Ba2GaNpO6 (space group Fm-3m)
functional: DFT (r2SCAN)
magnitude of ms(Np) with SOC: 1.67 Bohr magnetons
net spin magnetisation including spin-orbit coupling: 1.88 μB per formula unit